compound, case, functional, remark, result
amorphous 1:3:2 indium-gallium-zinc oxide, "Ga atom (bonded to 4 O at 1.85 to 1.87 Å), non-defective cell, melt-quench realization 1", DFT-r2SCAN, such values missed their lab check; a learned potential made the glass, gallium-71 quadrupolar coupling C_Q 22.3 MHz; electric-field-gradient (EFG) asymmetry η 0.71
amorphous 3:1:2 indium-gallium-zinc oxide, "Ga atom (bonded to 5 O; 3.90 Å from the defect) at an O vacancy holding one H (charge -1; as H on metal; the missing O was bonded to 3 In and 1 Zn; nearest metals In at 1.7 Å, In at 2.1 Å, In at 2.5 Å, In at 2.7 Å and Zn at 3.7 Å)", LAK on r2SCAN geometries, "such values missed their lab check; a learned potential made the glass; it may ionize in a larger cell; metals trap two of the electrons, and in HSE06 such forms are almost never as stable as charge +1", gallium-71 quadrupolar coupling C_Q -20.2 MHz
amorphous In-Ga-Zn oxide (In:Ga:Zn = 4:2:3), "Ga atom (bonded to 4 O; 3.78 Å from the defect) at an O vacancy (charge +2; the missing O was bonded to 2 In and 1 Ga; nearest metals In at 2.3 Å, In at 2.3 Å, Ga at 2.4 Å, Zn at 2.6 Å and Zn at 3.4 Å)", DFT-r2SCAN, such values missed their lab check; a learned potential made the glass, gallium-71 quadrupolar coupling C_Q 15.8 MHz; electric-field-gradient (EFG) asymmetry η 0.16
amorphous GaZnO_x (Ga/Zn = 2/1), "Ga atom (bonded to 4 O and 1 H; to 4 O without the defect; 1.78 Å from the defect) at an O vacancy holding two H (charge +2; as one H on metal and a hydroxyl; the missing O was bonded to 3 Ga; nearest metals Ga at 1.6 Å, Ga at 2.0 Å, Ga at 2.7 Å, Ga at 3.4 Å and Ga at 3.4 Å)", DFT-r2SCAN, such values missed their lab check; a learned potential made the glass; includes a lasting rearrangement of the glass, gallium-71 quadrupolar coupling C_Q 23.5 MHz; electric-field-gradient (EFG) asymmetry η 0.45
amorphous InGaZnO4 of low density (4.75 g/cm³), "Ga atom (bonded to 4 O; 3.47 Å from the defect) at an O vacancy (charge 0; the missing O was bonded to 1 In, 1 Ga and 1 Zn; nearest metals Ga at 1.5 Å, In at 1.9 Å, Zn at 2.2 Å, Ga at 3.3 Å and Ga at 3.4 Å)", DFT-r2SCAN, "such values missed their lab check; a learned potential made the glass; the sign means little, as η is near 1", gallium-71 quadrupolar coupling C_Q 16.9 MHz; electric-field-gradient (EFG) asymmetry η 0.92
amorphous InGaO_x (In/Ga = 1/1), "Ga atom (bonded to 4 O at 1.81 to 1.85 Å), non-defective cell, melt-quench realization 3", r2SCAN with semicore states, "such values missed their lab check; a learned potential made the glass; the sign means little, as η is near 1", gallium-71 quadrupolar coupling C_Q -6.1 MHz
amorphous GaZnO_x (Ga/Zn = 5/1), "Ga atom (bonded to 4 O at 1.83 to 1.88 Å), non-defective cell, melt-quench realization 2", HSE06 on r2SCAN geometries, such values missed their lab check; a learned potential made the glass, gallium-71 quadrupolar coupling C_Q 20.6 MHz
amorphous In-Ga-Zn oxide (In:Ga:Zn = 1:1:2), "Ga atom (bonded to 4 O at 1.83 to 1.90 Å) (the higher in coupling of 2 such), defect-free, quenched sample 5", r2SCAN with semicore states, "such values missed their lab check; a learned potential made the glass; the sign means little, as η is near 1", gallium-71 quadrupolar coupling C_Q 12.0 MHz
amorphous In-Ga-Zn oxide (In:Ga:Zn = 2:2:1), "Ga atom (bonded to 4 O; 2.49 Å from the defect) at interstitial H (charge +1; as a hydroxyl; nearest metals Ga at 2.3 Å, Ga at 2.5 Å, Ga at 2.5 Å, In at 2.6 Å and Zn at 3.0 Å)", LAK on r2SCAN geometries, such values missed their lab check; a learned potential made the glass, gallium-71 quadrupolar coupling C_Q 12.1 MHz
amorphous In-Ga-Zn oxide (In:Ga:Zn = 2:1:2), "Ga atom (bonded to 4 O; 3.19 Å from the defect) at interstitial H (charge -1; as H on metal; nearest metals Ga at 1.6 Å, Ga at 2.1 Å, Zn at 2.9 Å, Ga at 3.2 Å and Ga at 3.2 Å)", DFT-r2SCAN, "such values missed their lab check; a learned potential made the glass; usually not the lowest form at this charge; the sign means little, as η is near 1", gallium-71 quadrupolar coupling C_Q 9.6 MHz; electric-field-gradient (EFG) asymmetry η 0.98
amorphous In-Ga-Zn oxide (In:Ga:Zn = 1:1:4), "Ga atom (neighbours O at 1.82, 1.83 and 1.85 Å; H at 1.68 Å; nearest metal Zn at 2.91 Å; 1.68 Å from the defect) at an O vacancy holding one H (charge +1; as H on metal; the missing O was bonded to 1 Ga and 2 Zn; nearest metals Ga at 1.7 Å, Zn at 1.9 Å, Zn at 2.9 Å, Ga at 3.4 Å and Zn at 3.4 Å)", DFT-r2SCAN, "such values missed their lab check; a learned potential made the glass; the sign means little, as η is near 1", gallium-71 quadrupolar coupling C_Q 10.0 MHz; electric-field-gradient (EFG) asymmetry η 0.93
amorphous 2:1:1 indium-gallium-zinc oxide, "Ga atom (bonded to 4 O at 1.81 to 1.87 Å), non-defective cell, melt-quench realization 3", r2SCAN with semicore states, such values missed their lab check; a learned potential made the glass, gallium-71 quadrupolar coupling C_Q 12.9 MHz
glassy Ga2O3, "Ga atom (bonded to 5 O; 3.08 Å from the defect) at interstitial H (charge -1; as H on metal; nearest metals Ga at 1.5 Å, Ga at 3.0 Å, Ga at 3.1 Å, Ga at 3.1 Å and Ga at 3.2 Å)", HSE06 on r2SCAN geometries, such values missed their lab check; a learned potential made the glass; usually not the lowest form at this charge, gallium-71 quadrupolar coupling C_Q -17.3 MHz
amorphous 5:1:3 indium-gallium-zinc oxide, "Ga atom (neighbours O at 1.89, 1.91, 2.00 and 2.03 Å; H at 1.73 Å; nearest metal In at 3.08 Å; 1.73 Å from the defect) at an O vacancy holding two H (charge +2; as one H on metal and a hydroxyl; the missing O was bonded to 3 In and 1 Ga; nearest metals Ga at 1.8 Å, In at 2.3 Å, In at 2.3 Å, In at 2.3 Å and In at 3.5 Å)", LAK on r2SCAN geometries, such values missed their lab check; a learned potential made the glass, gallium-71 quadrupolar coupling C_Q -24.9 MHz; electric-field-gradient (EFG) asymmetry η 0.76
amorphous In-Ga-Zn oxide (In:Ga:Zn = 1:2:1), "Ga atom (bonded to 4 O; 3.42 Å from the defect) at an O vacancy holding two H (charge +2; as one H on metal and a hydroxyl; the missing O was bonded to 2 In, 1 Ga and 1 Zn; nearest metals Zn at 2.0 Å, Ga at 2.1 Å, In at 2.5 Å, In at 2.9 Å and Ga at 3.2 Å)", LAK on r2SCAN geometries, such values missed their lab check; a learned potential made the glass, gallium-71 quadrupolar coupling C_Q 8.7 MHz
amorphous 3:2:1 indium-gallium-zinc oxide, "Ga atom (with a share of the trapped electrons; neighbours O at 1.87, 1.91 and 1.93 Å; nearest metal In at 2.68 Å; 1.56 Å from the defect) at an O vacancy holding one H (charge -1; as H on metal; the missing O was bonded to 3 In and 1 Ga; nearest metals Ga at 1.6 Å, In at 1.7 Å, In at 2.3 Å, In at 2.5 Å and Ga at 3.7 Å)", HSE06 on r2SCAN geometries, "such values missed their lab check; a learned potential made the glass; it may ionize in a larger cell; metals trap two of the electrons, and in HSE06 such forms are almost never as stable as charge +1", gallium-71 quadrupolar coupling C_Q -20.8 MHz; electric-field-gradient (EFG) asymmetry η 0.30
amorphous 1:4:1 indium-gallium-zinc oxide, "Ga atom (bonded to 5 O; 3.92 Å from the defect) at an O vacancy holding two H (charge +2; as one H on metal and a hydroxyl; the missing O was bonded to 1 In and 2 Ga; nearest metals Ga at 1.6 Å, Ga at 2.0 Å, In at 2.6 Å, Ga at 3.2 Å and Ga at 3.3 Å)", HSE06 on r2SCAN geometries, such values missed their lab check; a learned potential made the glass, gallium-71 quadrupolar coupling C_Q -10.2 MHz
amorphous InGaO_x (In/Ga = 3/1), "Ga atom (bonded to 4 O; 2.78 Å from the defect) at interstitial H (charge -1; as H on metal; nearest metals In at 1.8 Å, In at 2.0 Å, Ga at 2.8 Å, In at 3.0 Å and Ga at 3.1 Å)", LAK on r2SCAN geometries, "such values missed their lab check; a learned potential made the glass; usually not the lowest form at this charge; the sign means little, as η is near 1", gallium-71 quadrupolar coupling C_Q 19.3 MHz
amorphous 1:3:6 indium-gallium-zinc oxide, "Ga atom (bonded to 4 O at 1.77 to 1.90 Å), non-defective cell, melt-quench realization 4", DFT-r2SCAN, such values missed their lab check; a learned potential made the glass, gallium-71 quadrupolar coupling C_Q -15.6 MHz; electric-field-gradient (EFG) asymmetry η 0.27
amorphous InGaO_x (In/Ga = 1/2), "Ga atom (bonded to 4 O; 3.26 Å from the defect) at an O vacancy holding one H (charge -1; as H on metal; the missing O was bonded to 4 In; nearest metals In at 2.0 Å, In at 2.1 Å, In at 2.2 Å, In at 2.8 Å and Ga at 3.3 Å)", LAK on r2SCAN geometries, "such values missed their lab check; a learned potential made the glass; metals trap two of the electrons, and in HSE06 such forms are almost never as stable as charge +1", gallium-71 quadrupolar coupling C_Q 7.5 MHz
amorphous InGaO_x (In/Ga = 2/1), "Ga atom (bonded to 4 O; 3.29 Å from the defect) at interstitial H (charge -1; as H on metal; nearest metals Ga at 1.8 Å, In at 1.8 Å, In at 2.9 Å, Ga at 3.0 Å and Ga at 3.3 Å)", HSE06 on r2SCAN geometries, such values missed their lab check; a learned potential made the glass; usually not the lowest form at this charge, gallium-71 quadrupolar coupling C_Q 23.2 MHz
amorphous 10:1:1 indium-gallium-zinc oxide, "Ga atom (bonded to 5 O; 3.90 Å from the defect) at an O vacancy holding one H (charge -1; as H on metal; the missing O was bonded to 3 In; nearest metals Ga at 1.6 Å, In at 2.1 Å, In at 2.1 Å, In at 2.2 Å and In at 3.9 Å)", LAK on r2SCAN geometries, "such values missed their lab check; a learned potential made the glass; it may ionize in a larger cell; metals trap two of the electrons, and in HSE06 such forms are almost never as stable as charge +1", gallium-71 quadrupolar coupling C_Q -23.0 MHz
amorphous 3:1:1 indium-gallium-zinc oxide, "Ga atom (with a share of the trapped electrons; neighbours O at 1.87, 1.91 and 1.95 Å; nearest metal In at 2.63 Å; 1.64 Å from the defect) at an O vacancy holding one H (charge -1; as H on metal; the missing O was bonded to 2 In and 2 Zn; nearest metals Ga at 1.6 Å, In at 1.6 Å, Zn at 2.1 Å, Ga at 3.2 Å and Zn at 3.4 Å)", HSE06 on r2SCAN geometries, "such values missed their lab check; a learned potential made the glass; it may ionize in a larger cell; metals trap two of the electrons, and in HSE06 such forms are almost never as stable as charge +1", gallium-71 quadrupolar coupling C_Q -19.6 MHz; electric-field-gradient (EFG) asymmetry η 0.59
amorphous InGaO_x (In/Ga = 1/5), "Ga atom (bonded to 4 O at 1.82 to 1.87 Å) (the lower in coupling of 2 such), non-defective cell, melt-quench realization 2", r2SCAN with semicore states, such values missed their lab check; a learned potential made the glass, gallium-71 quadrupolar coupling C_Q 14.0 MHz
amorphous In-Ga-Zn oxide (In:Ga:Zn = 2:1:3), "Ga atom (bonded to 4 O at 1.84 to 1.89 Å) (the lower in coupling of 2 such), defect-free, quenched sample 2", LAK on r2SCAN geometries, such values missed their lab check; a learned potential made the glass, gallium-71 quadrupolar coupling C_Q -10.5 MHz